First-principles data

* one adsorbed Ir atom on an Cu(110) substrate: r²SCAN+rVV10 minimum adatom–Cu distance at the TS of the lowest-barrier hop 2.35 Å, transition-state height above the clean surface's topmost atom, for the lowest-barrier hop 1.04 Å, net Bader charge at the saddle point of the lowest-energy hopping path -0.57 e, adatom spin moment magnitude (Hirshfeld) at the lowest-barrier hopping saddle point 0.00 μB